Calculated properties

4H-SiC, doped with 10^17.8 cm⁻³ Al, grown at 2200 °C with anion share 1 and 10^−1 bar of hydrogen by r2SCAN (remark: hydrogen from H2 or its compound with the anion, whichever gives it the lower chemical potential) => log10 hole carrier concentration (cm-3) 17.31, decimal logarithm of the compensation charge density in cm⁻³ 13.86, log₁₀(solubility/cm⁻³) 20.65, dopant supersaturation -2.09 eV
WS₂ with 10^18.4 niobium dopant atoms per cubic centimetre, synthesized at 900 °C with the anion share set to 0 by HSE06 defect energies in mass action => log10 hole carrier concentration (cm-3) 17.34, dopant supersaturation -0.688 eV